DFT results

* ScAl (Pm-3m), vacancy-assisted Ni migration, replacing scandium, with a scandium-site vacancy as its partner: DFT (r2SCAN) Bader charge of Ni (at the transition state) -1.68 e, magnetic moment of Ni (at the transition state) 0 μB, relaxation volume (at the transition state) -12.7 Å³, shortest Ni-Al distance (at the transition state) 2.53 Å, shortest Ni-Sc distance (at the transition state) 2.98 Å